Simulation summary

* bismuth scandium selenide (BiSc$_{5}$Se$_{4}$) (Immm): r2SCAN meta-GGA (remark: metallic, and in good metals electrons carry most of the heat) B/G ratio 1.88, longitudinal sound velocity 4.91 km s⁻¹, transverse speed of sound 2.74 km s⁻¹, average sound velocity 3.05 km s⁻¹, Debye temperature θ$_{D}$ 325 K, κ$_{min}$ 0.74 W m⁻¹ K⁻¹
* IrPSe (Pbca): r2SCAN meta-GGA B/G ratio 1.54, longitudinal sound velocity 5.69 km s⁻¹, transverse speed of sound 3.36 km s⁻¹, average sound velocity 3.72 km s⁻¹, Debye temperature θ$_{D}$ 432 K, κ$_{min}$ 1.0 W m⁻¹ K⁻¹
* Hg3Se2Cl2 (I213): r2SCAN+rVV10 B/G ratio 4.60, longitudinal sound velocity 2.20 km s⁻¹, transverse speed of sound 0.90 km s⁻¹, average sound velocity 1.02 km s⁻¹, Debye temperature θ$_{D}$ 102 K, κ$_{min}$ 0.25 W m⁻¹ K⁻¹
* intermetallic Ba$_{5}$Sn$_{4}$ (C2/m): r2SCAN meta-GGA (remark: metallic, and in good metals electrons carry most of the heat) B/G ratio 1.57, longitudinal sound velocity 3.08 km s⁻¹, transverse speed of sound 1.81 km s⁻¹, average sound velocity 2.00 km s⁻¹, Debye temperature θ$_{D}$ 173 K, κ$_{min}$ 0.31 W m⁻¹ K⁻¹
* La2NiPdGe2 (P-6m2): r2SCAN meta-GGA (remark: metallic, and in good metals electrons carry most of the heat) B/G ratio 3.18, longitudinal sound velocity 4.21 km s⁻¹, transverse speed of sound 1.98 km s⁻¹, average sound velocity 2.23 km s⁻¹, Debye temperature θ$_{D}$ 236 K, κ$_{min}$ 0.57 W m⁻¹ K⁻¹
* KCu$_{4}$AsS$_{4}$ (P2$_{1}$): r2SCAN meta-GGA B/G ratio 2.24, longitudinal sound velocity 4.18 km s⁻¹, transverse speed of sound 2.21 km s⁻¹, average sound velocity 2.47 km s⁻¹, Debye temperature θ$_{D}$ 274 K, κ$_{min}$ 0.66 W m⁻¹ K⁻¹
* ScNiZn11 (C2/m): r2SCAN meta-GGA (remark: metallic, and in good metals electrons carry most of the heat) B/G ratio 2.06, longitudinal sound velocity 4.82 km s⁻¹, transverse speed of sound 2.62 km s⁻¹, average sound velocity 2.92 km s⁻¹, Debye temperature θ$_{D}$ 358 K, κ$_{min}$ 0.95 W m⁻¹ K⁻¹
* intermetallic ErZnAl (P6$_{3}$/mmc): r2SCAN meta-GGA (remark: metallic, and in good metals electrons carry most of the heat) B/G ratio 1.30, longitudinal sound velocity 4.71 km s⁻¹, transverse speed of sound 2.90 km s⁻¹, average sound velocity 3.20 km s⁻¹, Debye temperature θ$_{D}$ 352 K, κ$_{min}$ 0.80 W m⁻¹ K⁻¹
* Y$_{2}$MoCrSi$_{2}$C (Cm): r2SCAN meta-GGA (remark: metallic, and in good metals electrons carry most of the heat) B/G ratio 1.56, longitudinal sound velocity 6.46 km s⁻¹, transverse speed of sound 3.80 km s⁻¹, average sound velocity 4.21 km s⁻¹, Debye temperature θ$_{D}$ 489 K, κ$_{min}$ 1.2 W m⁻¹ K⁻¹
* Sr₂YBiCu₂O₇ (#46): r2SCAN meta-GGA B/G ratio 1.93, longitudinal sound velocity 5.40 km s⁻¹, transverse speed of sound 2.99 km s⁻¹, average sound velocity 3.33 km s⁻¹, Debye temperature θ$_{D}$ 413 K, κ$_{min}$ 1.1 W m⁻¹ K⁻¹
* intermetallic YPt$_{5}$Al (P4/mmm): r2SCAN meta-GGA (remark: metallic, and in good metals electrons carry most of the heat) B/G ratio 2.65, longitudinal sound velocity 4.22 km s⁻¹, transverse speed of sound 2.12 km s⁻¹, average sound velocity 2.37 km s⁻¹, Debye temperature θ$_{D}$ 276 K, κ$_{min}$ 0.72 W m⁻¹ K⁻¹
* intermetallic La$_{3}$Au$_{2}$Zn$_{4}$ (C2/m): r2SCAN meta-GGA (remark: metallic, and in good metals electrons carry most of the heat) B/G ratio 3.74, longitudinal sound velocity 3.26 km s⁻¹, transverse speed of sound 1.45 km s⁻¹, average sound velocity 1.64 km s⁻¹, Debye temperature θ$_{D}$ 171 K, κ$_{min}$ 0.42 W m⁻¹ K⁻¹
* aluminum iridium oxide (AlIrO$_{4}$) (Cmmm): r2SCAN meta-GGA B/G ratio 1.93, longitudinal sound velocity 7.30 km s⁻¹, transverse speed of sound 4.04 km s⁻¹, average sound velocity 4.50 km s⁻¹, Debye temperature θ$_{D}$ 625 K, κ$_{min}$ 1.9 W m⁻¹ K⁻¹
* fcc Nd: r2SCAN meta-GGA (remark: metallic, and in good metals electrons carry most of the heat) B/G ratio 2.00, longitudinal sound velocity 2.87 km s⁻¹, transverse speed of sound 1.57 km s⁻¹, average sound velocity 1.76 km s⁻¹, Debye temperature θ$_{D}$ 159 K, κ$_{min}$ 0.31 W m⁻¹ K⁻¹; vs expt.: Nd (P63/mmc): transverse speed of sound 1440 m/s, Debye temperature 150 K (calorimetric, Debye fit near T = 0.3 theta); Nd (α-La type (dhcp), P63/mmc): longitudinal speed of sound 2720 m/s
* K3NiO2 (P42/mnm): r2SCAN meta-GGA B/G ratio 2.35, longitudinal sound velocity 4.43 km s⁻¹, transverse speed of sound 2.31 km s⁻¹, average sound velocity 2.58 km s⁻¹, Debye temperature θ$_{D}$ 278 K, κ$_{min}$ 0.66 W m⁻¹ K⁻¹
* Hf4TaC5 (I4/m): r2SCAN meta-GGA (remark: metallic, and in good metals electrons carry most of the heat) B/G ratio 1.25, longitudinal sound velocity 6.48 km s⁻¹, transverse speed of sound 4.03 km s⁻¹, average sound velocity 4.44 km s⁻¹, Debye temperature θ$_{D}$ 575 K, κ$_{min}$ 1.5 W m⁻¹ K⁻¹
* BiMn(BO$_{3}$)$_{2}$ (P$\bar{1}$): r2SCAN+U B/G ratio 2.39, longitudinal sound velocity 6.28 km s⁻¹, transverse speed of sound 3.25 km s⁻¹, average sound velocity 3.64 km s⁻¹, Debye temperature θ$_{D}$ 489 K, κ$_{min}$ 1.4 W m⁻¹ K⁻¹
* Ga$_{2}$GeSe (I$\bar{4}$2d): r2SCAN meta-GGA B/G ratio 1.67, longitudinal sound velocity 4.59 km s⁻¹, transverse speed of sound 2.65 km s⁻¹, average sound velocity 2.94 km s⁻¹, Debye temperature θ$_{D}$ 305 K, κ$_{min}$ 0.67 W m⁻¹ K⁻¹
* MgSnBi₂ (#122): r2SCAN+rVV10 (remark: metallic, and in good metals electrons carry most of the heat) B/G ratio 2.66, longitudinal sound velocity 2.92 km s⁻¹, transverse speed of sound 1.46 km s⁻¹, average sound velocity 1.64 km s⁻¹, Debye temperature θ$_{D}$ 146 K, κ$_{min}$ 0.29 W m⁻¹ K⁻¹
* LaSeF (Pnma): r2SCAN+rVV10 B/G ratio 3.66, longitudinal sound velocity 4.07 km s⁻¹, transverse speed of sound 1.82 km s⁻¹, average sound velocity 2.06 km s⁻¹, Debye temperature θ$_{D}$ 209 K, κ$_{min}$ 0.50 W m⁻¹ K⁻¹
* intermetallic Pt$_{5}$Ag$_{3}$ (Amm2): r2SCAN meta-GGA (remark: metallic, and in good metals electrons carry most of the heat) B/G ratio 3.40, longitudinal sound velocity 3.99 km s⁻¹, transverse speed of sound 1.84 km s⁻¹, average sound velocity 2.07 km s⁻¹, Debye temperature θ$_{D}$ 245 K, κ$_{min}$ 0.68 W m⁻¹ K⁻¹
* Cu$_{3}$Cr$_{4}$(PO$_{4}$)$_{6}$ (P$\bar{1}$): r2SCAN+U B/G ratio 2.18, longitudinal sound velocity 7.61 km s⁻¹, transverse speed of sound 4.06 km s⁻¹, average sound velocity 4.54 km s⁻¹, Debye temperature θ$_{D}$ 613 K, κ$_{min}$ 1.8 W m⁻¹ K⁻¹
* intermetallic Hf$_{3}$TiFe$_{8}$ (R3m): r2SCAN meta-GGA (remark: metallic, and in good metals electrons carry most of the heat) B/G ratio 1.59, longitudinal sound velocity 5.26 km s⁻¹, transverse speed of sound 3.08 km s⁻¹, average sound velocity 3.41 km s⁻¹, Debye temperature θ$_{D}$ 419 K, κ$_{min}$ 1.1 W m⁻¹ K⁻¹
* C$_{17}$H$_{12}$Cl$_{2}$N$_{2}$O$_{2}$Pb (P$\bar{1}$): r2SCAN+rVV10 B/G ratio 3.27, longitudinal sound velocity 2.92 km s⁻¹, transverse speed of sound 1.36 km s⁻¹, average sound velocity 1.53 km s⁻¹, Debye temperature θ$_{D}$ 203 K, κ$_{min}$ 0.62 W m⁻¹ K⁻¹
* nickel palladium oxide (NiPdO) (P4/mmm): r2SCAN meta-GGA (remark: metallic, and in good metals electrons carry most of the heat) B/G ratio 4.38, longitudinal sound velocity 5.03 km s⁻¹, transverse speed of sound 2.11 km s⁻¹, average sound velocity 2.38 km s⁻¹, Debye temperature θ$_{D}$ 314 K, κ$_{min}$ 1.0 W m⁻¹ K⁻¹
* intermetallic CaLa$_{5}$Bi$_{6}$ (C2/m): r2SCAN+rVV10 (remark: metallic, and in good metals electrons carry most of the heat) B/G ratio 2.15, longitudinal sound velocity 3.24 km s⁻¹, transverse speed of sound 1.74 km s⁻¹, average sound velocity 1.94 km s⁻¹, Debye temperature θ$_{D}$ 175 K, κ$_{min}$ 0.34 W m⁻¹ K⁻¹
* intermetallic MgNbZnIn (Pmmm): r2SCAN meta-GGA (remark: metallic, and in good metals electrons carry most of the heat) B/G ratio 1.50, longitudinal sound velocity 5.29 km s⁻¹, transverse speed of sound 3.14 km s⁻¹, average sound velocity 3.48 km s⁻¹, Debye temperature θ$_{D}$ 396 K, κ$_{min}$ 0.94 W m⁻¹ K⁻¹
* MnSeO$_{4}$ (Pnma): r2SCAN+U B/G ratio 2.00, longitudinal sound velocity 5.05 km s⁻¹, transverse speed of sound 2.76 km s⁻¹, average sound velocity 3.08 km s⁻¹, Debye temperature θ$_{D}$ 385 K, κ$_{min}$ 1.0 W m⁻¹ K⁻¹
* Cu3Mn4ThO12 (Im-3): r2SCAN+U (remark: metallic, and in good metals electrons carry most of the heat) B/G ratio 2.36, longitudinal sound velocity 6.91 km s⁻¹, transverse speed of sound 3.60 km s⁻¹, average sound velocity 4.02 km s⁻¹, Debye temperature θ$_{D}$ 556 K, κ$_{min}$ 1.7 W m⁻¹ K⁻¹
* intermetallic NiIr$_{3}$ (C2/m): r2SCAN meta-GGA (remark: metallic, and in good metals electrons carry most of the heat) B/G ratio 1.74, longitudinal sound velocity 5.36 km s⁻¹, transverse speed of sound 3.05 km s⁻¹, average sound velocity 3.39 km s⁻¹, Debye temperature θ$_{D}$ 425 K, κ$_{min}$ 1.1 W m⁻¹ K⁻¹
* strontium yttrium sulfide (SrY$_{5}$S$_{6}$) (C2/m): r2SCAN meta-GGA (remark: metallic, and in good metals electrons carry most of the heat) B/G ratio 1.83, longitudinal sound velocity 5.85 km s⁻¹, transverse speed of sound 3.29 km s⁻¹, average sound velocity 3.66 km s⁻¹, Debye temperature θ$_{D}$ 389 K, κ$_{min}$ 0.88 W m⁻¹ K⁻¹
* Ru2WGa (P4/mmm): r2SCAN meta-GGA (remark: metallic, and in good metals electrons carry most of the heat) B/G ratio 2.35, longitudinal sound velocity 5.67 km s⁻¹, transverse speed of sound 2.95 km s⁻¹, average sound velocity 3.31 km s⁻¹, Debye temperature θ$_{D}$ 408 K, κ$_{min}$ 1.1 W m⁻¹ K⁻¹